First-principles data

r2SCAN on r2SCAN+rVV10 geometries predicts that a surface Ru atom (bonded to 9 Ru, and to Cl and Mo of the adsorbate; level with the adsorbate-free surface's top heavy atom; one of 2 alike) beside the adsorbed product of the step MoCl4* → MoCl3* + Cl* (earlier: MoCl5 dissociates at its bond to Cl) on bare (0001)-oriented ruthenium surface (coverage 0.99 × 10¹⁴ cm⁻²) (remark: the product may have lower forms) has an initial-state Bader charge of Ru (no core hole) of 0.08 e, a Bader charge on Ru in the core-hole state, including the charge of the hole of -0.21 e and an initial-state Ru 3d5/2 CLS range over like atoms (max − min) of 0.09 eV.